First-principles data

optB88-vdW//rev-vdW-DF2 gives the reaction HCOOH* → COOH* + H* on Mo(110) precovered with 2.3 acac per nm² (1.75 nm² cell, acac: acetylacetonate) (remark: the same calculation in rev-vdW-DF2 missed its lab check on clean surfaces' barriers; the layer has a lower arrangement that the search missed; any barrier to entering the layer is left out; the saddle is mainly another motion than the bond's breaking) an apparent activation energy relative to the gas-phase reactant of -1.03 eV.
HSE06 ΔSCF on r²SCAN+rVV10 geometries gives a Cl atom (in CH3Cl3W; bonded to W; accepting an H bond from O; one of 3 alike) of the adsorbed product of the step O-WCl4* + AlMe3 → O-WMeCl3* + AlMe2Cl (earlier: WCl5 binds at O-H and loses Cl as HCl) on α-cristobalite SiO2(101) surface with 4.9 single silanol groups per nm² (coverage 0.61 per nm²) (remark: not checked against measurements; the product may have lower forms) a ΔBE(Cl 2p3/2) vs. Cl bonded to H in HCl(g) of -2.89 eV.
hybrid DFT (HSE06) gives a Ta substitutional on Al in α-Al2O3 (charge -3, spin 1/2, about C1 symmetry, nucleus: Ta with 6 O at 2.10 to 2.24 Å, part of the defect and with the most spin) (remark: this charge is never the stable one) a Voronoi spin population of the atom of 0.651 electrons, a spin-up minus spin-down s occupation in the atom's PAW sphere of 0.115 electrons, a p contribution to the site's PAW-sphere spin magnetisation of 0.001 electrons, a d-orbital spin population in the atom's PAW sphere of 0.629 electrons and a f-projected spin magnetization within the atom's PAW sphere of 0.002 electrons.
r²SCAN+rVV10 predicts that an m-HfO2 (-111) slab in vacuum (P21/c, 6 cation layers) (2×1 cell, bare, doped with 2 La for Hf and 1 O vacancy per 87 Å² cell, dopants in the outermost cation layer) (remark: not checked against measurements) has an avg. effective CN of La of 5.45, an avg. bond length (La) of 2.373 Å, a mean net atomic charge of La from Bader analysis of 2.15 e, a smallest lanthanum–lanthanum spacing of 3.84 Å, a shortest La–V_O distance of 2.04 Å and a mean bond-vector change far from the dopant atoms of 0.00 Å.
optB86b-vdW on r²SCAN geometries predicts that Sn diffusing by the vacancy mechanism in TiB2 in P6/mmm (on Ti's site, paired with a vacancy of Ti, rich limits set by the pure elements or spontaneous vacancies, ignoring other compounds) (remark: the same calculation in r2SCAN missed its lab check; may not be converged with the cell's size; an upper bound; diffusion in real samples may be far faster) has an activation energy of diffusion with equilibrium vacancies, Ti-rich of 10.36 eV and an activation energy of diffusion with equilibrium vacancies, B-rich of 7.07 eV.
harmonic transition-state theory on RPBE//rev-vdW-DF2 gives the reaction W(CH3)* → W* + CH3* on Si-terminated tetragonal WSi2(112) precovered with 14.5 Si per nm² (1.24 nm² cell) (remark: an adsorbed state may be short-lived; the surface itself rearranges; the search may have missed a lower arrangement of the layer) a 300 °C reverse rate constant per site at unit coverages, log10(k/s⁻¹) of -4.7.
DD-PBE0 on HSE06 geometries predicts that the La-La pair (La(Hf)–La(Hf)) in hafnon (HfSiO4) (charge 0, spin 1, about C1 symmetry, nucleus: La with 8 O at 2.26 to 2.48 Å, part of the defect, 4.83 Å from the atom with the most spin) (remark: the defect's images may have set the spin's place; the isotropic part lacks core polarization) has a ¹³⁹La Fermi contact hyperfine coupling of -0.56 MHz and an anisotropic HF constant b of ¹³⁹La (defined by A∥ = a + 2b) of 19.5 MHz.
r²SCAN+rVV10 predicts that a superlattice of alternating rutile TiO2 and ZrO2 layers in the (101) orientation (2 and 2 cation planes in turn, stress-free, space group P21/c) (remark: not checked against measurements) has a VBM O fraction of 0.99, a Ti contribution to the conduction band minimum of 0.92 and an O contribution to the conduction band minimum of 0.06.
ωB97M-V//ωB97X-D3(BJ) predicts that the gas-phase dissociation Hf(NHMe)(NMe2)3⁺ → Hf(NHMe)(NMe2)2⁺ + NMe2 (remark: not checked against measurements) has an E_diss at 0 K of 2.46 eV.
RPBE//rev-vdW-DF2 predicts that the dissociation of adsorbed CH3OH into adsorbed CH2OH and H on Rh(211) with 1.7 preadsorbed Cp ligands per nm² (1.78 nm² cell) (remark: the search may have missed a lower arrangement of the layer; the clean surface's cell may differ in width) has a difference in gas-referenced transition-state energy between the covered and clean surfaces (covered − clean) of 0.24 eV.
r²SCAN+rVV10 gives the ligand transfer Cl* + Al(CH3)3 → CH3* + AlCl(CH3)2, which hands CH3 to a top Ga atom (originally bonded to 3 N and 2 Cl) on GaN(0001) with three Cl for every four top Ga atoms (1.05 nm² cell) (remark: not checked against measurements; the polar slab has an unscreened field) an adsorption energy before reaction (negative if bound) of -0.64 eV and an energy of reaction from the isolated reactants to the adsorbed products, without desorption of -1.04 eV.
optB88-vdW on rev-vdW-DF2 geometries gives an ordered monolayer of the carboxylic acid C13H26O2 (R-COOH → RCOO* + ½ H2, R = dodecyl) on (111) face of bare nickel (4.81 molecules per nm², 1 per cell) (remark: not checked against measurements; uncertain by about 0.2 μB) a Δμ_spin of the ferromagnetic slab (coated − uncoated) of 0.2 μB per molecule.
HSE06 (partly with r²SCAN force constants) + T-matrix and Boltzmann transport gives a N substitutional on O in α-Ga2O3 (charge +5, N relaxed off the site, like an interstitial beside a vacancy, no free-carrier scattering, 1e20 defects/cm³) (remark: the same calculation in r2SCAN missed its lab check on dopants that give free carriers; the defect's scattering is probably a little low) an average rate of phonon scattering by defects at 1.5 THz of 26 ns⁻¹, an average rate of phonon scattering by defects at 2 THz of 100 ns⁻¹, an average rate of phonon scattering by defects at 3 THz of 430 ns⁻¹, an average rate of phonon scattering by defects at 4 THz of 270 ns⁻¹, an average rate of phonon scattering by defects at 6 THz of 270 ns⁻¹ and an average rate of phonon scattering by defects at 8 THz of 290 ns⁻¹.
DD-PBE0 on HSE06 geometries gives the As-S pair (As(Si)–S(Si)) in Si (charge 0, spin 1/2, about Cs symmetry, nucleus: S with 3 Si at 2.28 to 2.31 Å, part of the defect, 2.3 Å from the atom with the most spin) (remark: the cell is far too small for this state) an e²Qq/h of ³³S of 29.4 MHz and a Voronoi spin population of the atom of 0.029 electrons.
r²SCAN+rVV10//rev-vdW-DF2 predicts that Al(C2H5)Cl2(ads) → Al(C2H5)Cl(ads) + Cl(ads) on Al-terminated NiAl(100) (remark: this method puts whole depositions too far uphill) has a reaction energy at infinite separation of the adsorbed species of 0.03 eV.
ωB97X-V gives the MoBr4 + SiH2Cl2 → Mo(SiHCl2)Br3 + HBr silylation transition state in the gas phase (triplet path) a distance between the H and Br atoms of the bond being made of 1.70 Å and a forming-bond H-Br Mayer BO of 0.41.
r²SCAN on HSE06 geometries gives the Y-Y pair (Y(Zr)–Y(Zr)) in ordered Hf0.5Zr0.5O2 in Pc (polar orthorhombic phase, Hf and Zr in alternate (001) planes, charge -1, spin 1/2, about C1 symmetry, nucleus: Zr with 7 O at 1.98 to 2.27 Å, 3.09 Å from the atom with the most spin) (remark: this charge is never the stable one) a CQ(⁹¹Zr) of 26.6 MHz and a Voronoi spin population of the atom of -0.005 electrons.
DFT (r2SCAN) gives W substituting for Ru at the Σ7 (321)[-111] symmetric tilt grain boundary in CsCl-type RuAl (substituting for Ru 1.2 Å from the boundary plane, one solute atom per 1.00 nm²) (remark: not checked against measurements) a solute binding energy relative to a substitutional site in bulk RuAl, negative if bound of -0.48 eV.
HSE06 on r²SCAN geometries predicts that an O atom (bonded to 1 In, 2 Ga and 1 Zn; 4.00 Å from the defect) at an O vacancy holding two H (charge +2; as one H on metal and a hydroxyl; the missing O was bonded to 3 In and 1 Zn; nearest metals In at 2.2 Å, In at 2.4 Å, Zn at 2.5 Å, In at 3.1 Å and In at 3.2 Å) in In-Ga-Zn oxide (amorphous, 1:3:6 metal atomic ratio) (remark: such values missed their lab check; a learned potential made the glass) has an oxygen-17 quadrupolar coupling C_Q of -1.34 MHz.
HSE06 on r²SCAN geometries predicts that InAs in F-43m (in hydrostatic tension) (remark: on a coarse k-mesh that may miss the band edges) has a band gap at the r2SCAN maximum stress of 0.00 eV.
hybrid DFT (HSE06) gives the W-O pair (W(Hf)–O(i)) in monoclinic HfO2 in P21/c (charge +1, spin 1/2, about C1 symmetry, nucleus: Hf with 8 O at 2.02 to 2.48 Å, 2.17 Å from the atom with the most spin) (remark: this charge is never the stable one; the isotropic part lacks core polarization) a Hf-177 isotropic HFCC of -20.8 MHz and a ¹⁷⁷Hf dipolar HFC A_dip (A∥ = A_iso + 2A_dip) of -0.69 MHz.
r²SCAN+rVV10 predicts that the reaction Hf-N + H2 → Hf-H + H-N of one molecule with one Hf-N bond in Hf2Si2O5N2 (amorphous) (at one 2.05 Å bond picked for a low product, with the attacked Hf bonded to 3 N and 3 O, and the leaving N to 1 Si and 2 Hf at angles of 116° and 130° to the bond) (remark: a learned potential made the glass) has a ZPE correction to the energy of the reactant complex (relative to the isolated molecule and pristine glass) of 0.18 eV.
RPBE//rev-vdW-DF2 predicts that the bond-breaking step H2O2* → OOH* + hydrogen adatom on iridium (111) with a preadsorbed PF3 density of 2.9 nm⁻² (1.03 nm² cell) (remark: any barrier to entering the layer is left out; a reactant or product has no intact minimum; further bonds break past the saddle) has an apparent activation energy relative to the gas-phase reactant of 0.72 eV.
rev-vdW-DF2 gives the band of the symmetric N-H stretch of NH2 bonded to Hf (2 modes per cell) at the reacting site after the step N-Hf(NH2)(NEtMe)2* + NH3 → N-Hf(NH2)2(NEtMe)* + HNEtMe (earlier: Hf(NEtMe)4 binds at N-H and loses NEtMe as HNEtMe, then NH3 replaces the grafted group's NEtMe with NH2, releasing HNEtMe) on β-Si3N4(0001) with 6.0 NH2/nm² and 6.0 NH/nm² (1.5 nm² cell) (remark: the product may have lower forms) a mean length of the bonds involved in the stretch of 1.022 Å.